Computed values

Crystal	Space group	System	Method	Remark	Result
amorphous In-Ga-Zn oxide (In:Ga:Zn = 5:1:6)	-	O atom (bonded to 1 In, 1 Ga and 2 Zn; 2.72 Å from the defect) at interstitial H (charge +1; as a hydroxyl; nearest metals Zn at 2.2 Å, Zn at 2.3 Å, Zn at 2.4 Å, In at 2.8 Å and In at 2.9 Å)	HSE06 on r²SCAN geometries	such values missed their lab check; a learned potential made the glass	C_Q (e²qQ/h) of ¹⁷O -2.44 MHz
low-density a-InGaZnO4 (ρ = 5.24 g/cm³)	-	In atom (bonded to 4 O; to 5 O without the defect; 3.24 Å from the defect) at interstitial H (charge -1; as a hydroxyl; nearest metals Zn at 2.7 Å, In at 2.7 Å, Ga at 3.0 Å, Ga at 3.1 Å and In at 3.2 Å)	LAK on r²SCAN geometries	such values missed their lab check, which had only other elements; a learned potential made the glass; metals trap two of the electrons, and in HSE06 such forms are almost never as stable as charge +1; includes a lasting rearrangement of the glass	¹¹⁵In NMR quadrupolar coupling parameter C_Q -167 MHz
CHNH adsorbed on Ni(111)	-	-	rev-vdW-DF2	-	Bader net charge Q_ads -0.44 e; Δφ on adsorption at 0.85 nm² per adsorbate -0.77 eV; highest adsorbate normal-mode frequency (harmonic approximation) 3342 cm^-1
bare Cu(111) surface relative to amorphous SiO2 with 4.1 OH nm⁻²	-	initial uptake of tetrakis(dimethylamido)hafnium after the inhibitor acetic acid (100 Pa; a full layer wherever it stays), precursor supplied at 10 Pa	transition-state theory on r²SCAN+rVV10 (no better than guessing on published processes)	this method missed its lab check on sticking probabilities; first steps on ideal surfaces, not a film's selectivity; one patch of a glass that a learned potential made; the limits are for a further step that takes 1 s or no time; the slab has a lower form; this approach missed its lab check on selectivity; uptake on Cu(111) is rough; uptake on SiO2 is rough	lower bound on the base-10 logarithm of the uptake rate on Cu(111) relative to SiO2 at 150 °C -16.0; lower bound on the base-10 logarithm of the uptake rate on Cu(111) relative to SiO2 at 250 °C -13.4; upper limit of log10(R_Cu(111)/R_SiO2) for uptake at 150 °C -5.3; upper limit of log10(R_Cu(111)/R_SiO2) for uptake at 250 °C -4.3
reaction of [SnF5(OH)]²⁻ with HF in water to give [SnF6]²⁻ and H2O	-	-	ωB97M-V/SMD//B3LYP-D4 with 12 explicit outer waters plus a DLPNO-CCSD(T) correction found without them	not checked against measurements, and ωB97M-V/SMD's mean absolute error on binding constants is 1.8 log units	base-10 logarithm of the equilibrium constant at 25 °C 2.8
fluorinated wz-ZnO(10-10), 11.9 F nm⁻²	-	ligand transfer F* + Sn(acac)2 → acac* + SnF(acac), which hands acac to a top Zn atom (originally bonded to 4 F and 1 O), surface unit cell of 1.34 nm²	rev-vdW-DF2//r²SCAN+rVV10	not checked against measurements; the product has a lower form; the surface is metastable, as it has a lower form	E_rxn, isolated reactants to isolated products -0.21 eV; desorption energy of the volatile product 1.58 eV
gas-phase fragmentation reaction [CF3CN]⁺ → [CN]⁺ + CF3	-	parent molecule: trifluoroacetonitrile	ωB97M-V//ωB97X-D3(BJ)	not checked against measurements	energy change on dissociation at 0 K 5.40 eV
Cu2O(100) with 5.6 bridging OH per nm² (a model of copper's native oxide)	-	reaction [C4H9O3P]H* + Ru(EtCp)2 → [C4H9O3P]Ru(EtCp)* + EtCpH (Ru(EtCp)2 = bis(ethylcyclopentadienyl)ruthenium) at a full inhibitor layer of butylphosphonic acid (bound by BuPO3H2 + OH* → PC4H10O3* + H2O; 5.6 per nm²), 1.43 nm² cell, gas at 10 Pa	transition-state theory on rev-vdW-DF2//r²SCAN+rVV10	not checked against measurements; a surface atom is drawn up, over an unknown barrier; crowded by its periodic images; from a constrained structure, not a true saddle; with estimated vibrations	activation energy of the reaction from the adsorbed state, from the local Arrhenius slope at 250 °C 8.29 eV; common logarithm of the forward reaction rate coefficient (per second, from the adsorbed state) at 250 °C -65.8
amorphous 2:1:1 indium-gallium-zinc oxide	-	Zn atom (bonded to 4 O; 3.82 Å from the defect) at interstitial H (charge -1; as H on metal; nearest metals Zn at 1.6 Å, In at 2.1 Å, Ga at 2.7 Å, Zn at 2.8 Å and In at 3.2 Å)	r²SCAN	not checked against measurements; a learned potential made the glass; usually not the lowest form at this charge; without the cell's charged background, about 0.2 eV higher per unit of positive charge; with the core hole its sign may differ	Zn 1s binding energy shift in the initial-state approximation, relative to the Zn mean in the pristine film 0.25 eV; initial-state ΔBE(Zn 1s) vs. the same atom without the defect -0.01 eV
the reaction CH2CHCHCH2* → CH2CHCHCH* + H* on Ru(10-15)	-	-	rev-vdW-DF2	-	C–H distance in the transition state, breaking bond 1.61 Å; transition-state imaginary-mode wavenumber with immobile slab atoms, sign dropped 838 cm^-1; Bader charge on the adsorbate in the transition state (net) -0.48 e; ZPE(TS) − ZPE(reactant state) -0.14 eV
niobium–palladium neutral-atom pair in isolation	-	lowest-lying state found, unrestricted orbitals	scalar-relativistic ωB97M-V	unlike r2SCAN's	net unpaired electron count at an internuclear distance of 0.5 Å 3; net unpaired electron count at an internuclear distance of 0.6 Å 3
reaction AlH3(N(CH3)3)* → AlH3* + N(CH3)3* on Mo(110) precovered with 10.7 F per nm²	-	1.12 nm² surface supercell	rev-vdW-DF2	this method missed its lab check on clean surfaces' barriers; the layer has a lower arrangement that the search missed; the barrier may be too high, as the path starts above the reactants' lowest state; the layer rearranges into a higher form than its reference, and a lower one may exist; only an estimate, as no saddle converged	transition-state energy referenced to the vapor-phase reactant -1.47 eV
amorphous In-Ga-Zn oxide (In:Ga:Zn = 2:1:2)	-	In atom (neighbours O at 2.11, 2.18, 2.18, 2.39, 2.40 and 2.44 Å; nearest metal Zn at 3.06 Å; 2.57 Å from the defect) at an O vacancy (charge +2; the missing O was bonded to 2 In, 1 Ga and 1 Zn; nearest metals Ga at 2.1 Å, Zn at 2.4 Å, In at 2.4 Å, In at 2.6 Å and Ga at 3.2 Å)	HSE06 ΔSCF on r²SCAN geometries	not checked against measurements; a learned potential made the glass; without the cell's charged background, about 0.2 eV higher per unit of positive charge	EB(In 3d) − ⟨EB(In 3d, defect-free film)⟩ 0.84 eV
an O vacancy near the interface of amorphous SiO2 on monolayer MoS2	-	2.7 Å into the amorphous SiO2 from interface 1, at a site bonded to 2 Si, Fermi level at the VBM of monolayer MoS2, against O2 molecules	HISS	one site in one model; not converged with the cell's size; not checked against measurements	E^f (q = +2) 5.77 eV
gas-phase dissociative electron attachment e⁻ + Mg(vinyl)Cl → MgCl⁻ + C2H3	-	-	ωB97M-V//ωB97X-D3(BJ)	not checked against measurements	thermochemical reaction threshold ΔE(0 K) 1.50 eV
amorphous In-Ga-Zn oxide (In:Ga:Zn = 4:2:3)	-	In atom (bonded to 6 O at 2.11 to 2.34 Å), defect-free, quenched sample 4	HSE06 on r²SCAN geometries	such values missed their lab check, which had only other elements; a learned potential made the glass	¹¹⁵In NMR quadrupolar coupling parameter C_Q 96 MHz
Ta4N5	No. 87	at the r2SCAN equilibrium geometry	PBEsol	-	average Fermi velocity 8.78 ×10⁵ m/s
Ni(cyclo[CCHCHCHCH])Cp adsorbed on Ni-terminated δ-Ni2Si(100) (axes b < a < c)	-	-	optB88-vdW//rev-vdW-DF2	the same calculation in rev-vdW-DF2 missed its lab check	formation energy, ΔE_form, using solid Ni, CH4 gas and H2 gas as references 9.31 eV
one manganese atom on an unsupported 1H-phase WS2 monolayer with one sulfur vacancy on the upper side	-	adsorption from the upper side, 80 sheet atoms per supercell	r²SCAN+rVV10	-	HOMO energy relative to the vacuum level on the atom's side -5.47 eV; LUMO energy relative to the vacuum level on the atom's side -4.08 eV
C	No. 227	nitrogen at an interstitial site, in the q = -1 charge state	PBEsol	from a small supercell, whose images affect the defect strongly	N self-force constant along the softest principal axis 11.1 eV/Å²; on-site force constant of N along the intermediate principal axis 72.9 eV/Å²; on-site spring constant k_max of nitrogen in the direction of greatest stiffness 97.6 eV/Å²
Ruddlesden-Popper Sr2TiO4 with 2 Ca for Sr in 4 formula units	-	lowest arrangement found, stress-free, space group Cmm2, the ideal Ruddlesden-Popper cell's axes a ≤ b	LDA	not checked against measurements; its symmetry isn't settled	lattice parameter a 3.830 Å; b-axis lattice constant 3.834 Å; unit-cell edge length c 12.151 Å; V/f.u. 89.21 Å^3; mean bridging-anion bond angle between neighbouring octahedra 175.3 degrees
Gd,Ta-codoped polar orthorhombic Hf0.5Zr0.5O2 (Pca2₁) with 6.25% Gd and 6.25% Ta on the cation sites	-	at zero stress, single quasirandom Hf14Zr14Gd2Ta2O64 supercell without domain walls, tensor axes: 1 long axis, 3 along P (P = 0 in fluorite)	HSE06	not checked against measurements	d33 -1.8 pm/V; d31 -4.8 pm/V; d32 -1.8 pm/V; d15 -3.9 pm/V; d24 6.8 pm/V; d33,f with in-plane substrate clamping, along c -3.63 pm/V
H-terminated Si0.5Ge0.5(100)-(2×1) (one H per dimer atom)	-	Mo atom (in ClMoO2; bonded to 2 O and Cl, and to Si of the surface) of the adsorbed product of the step Si-H* + MoO2Cl2 → Si-MoO2Cl* + HCl, θ = 0.82 nm⁻²	r²SCAN on r²SCAN+rVV10 geometries	one random arrangement of the alloy; the product may have lower forms; less sure, as electrons probably drifted into a level that the hole pulls down	q_Bader(Mo) with the core hole (hole charge included) 1.58 e; adsorbate Bader electron gain in the core-hole state (overstates charge transfer) 0.89
single Rh adatom at a B-type step on Rh(111) with Ru in every other edge site	-	-	PBEsol	the added element's arrangement is assumed	dNN(Ru) at the step foot 2.48 Å; Bader charge at the step's foot -0.05 e; size of the Hirshfeld local spin moment at the step foot 0.00 μB
bare W(110)	-	trimethylaluminium adsorbed on a full inhibitor layer of bis(dimethylamino)dimethylsilane (bound by SiMe2(NMe2)2 → SiC4H12N* + C2H6N*; 1.3 per nm²), less one molecule per cell,, 1.48 nm² cell, gas at 10 Pa	transition-state theory on optB88-vdW//r²SCAN+rVV10	not checked against measurements; with estimated vibrations	log10(θ) at adsorption-desorption equilibrium for the intact molecule, 250 °C, reactions ignored 0.0
bixbyite In2O3	Ia-3	vacancy of In, charge +2, spin 3/2, on the In site with 6 O at a mean 2.19 Å, about C2 symmetry, nucleus: O with 1 O at 1.31 Å and 1 In at 2.47 Å, 3.51 Å from the atom with the most spin, mean of 2 alike	PBEsol on HSE06 geometries	a lower, rearranged state exists; the state is in doubt; the ground state is unsure; not a gapped ground state in this method	¹⁷O isotropic hyperfine coupling constant -8.14 MHz; ¹⁷O anisotropic hfi parameter (A∥ − a)/2 -23.1 MHz; N↑ − N↓ in the atom's Voronoi cell 0.508 electrons
gaseous HfEtCl	-	name: chloro(ethyl)hafnium	PBE0-D3(BJ)//ωB97X-D3(BJ)	the spin-orbit correction may lower a closed shell slightly too much	E(triplet) − E(singlet) 0.31 eV
lone Ru adatom on the Si-alloyed Cu(100) surface, with Si in 25% of top-layer sites	-	-	transition-state theory on PBEsol with r²SCAN+rVV10's prefactor	not checked against measurements; the adatom is metastable, as it's lower once it enters or rearranges the surface; functionals disagree on its spin; the added element's arrangement is assumed; the prefactor is assumed, and may be tenfold off	site-exchange rate per path with a top-layer atom, 25 °C 3.4e+10 s⁻¹; site-exchange rate per path with a top-layer atom, 100 °C 9e+10 s⁻¹
the reaction MoH* → Mo* + H* on Si-terminated Mo5Si3(110)	-	-	RPBE//rev-vdW-DF2	this method puts whole depositions too far uphill	reaction energy for separately adsorbed reactants and products 0.04 eV
MeCHO adsorbed on amorphous SiO2 with 2.1 OSiMe3 and 2.1 OH per nm²	-	not dissociated, surface concentration 0.69E14 cm-2	HSE06-D3//r²SCAN+rVV10	not checked against measurements; distant slab atoms move, so it may depend on the cell's size; one small patch, and a learned potential made the glass; the surface is metastable, as it has a lower form; at best metastable, as a reacted form is lower in r2SCAN+rVV10	Ead (negative values indicate attraction to the surface) -0.60 eV
gaseous PdCl⁻	-	singlet, anion of: palladium monochloride	ωB97X-D3(BJ)	-	zero-point vibrational energy (ZPVE) 0.015 eV; vibrational wavenumber in the harmonic approximation 239 cm^-1
polar orthorhombic (Pca21) ZrO2 with Ce on 6.25% of the cation sites	-	(111) film at -1% biaxial strain, one quasi-random Zr30Ce2O64 cell	r²SCAN+rVV10	not checked against measurements	lattice parameter a 5.261 Å; b lattice parameter 5.074 Å; cell parameter c 5.099 Å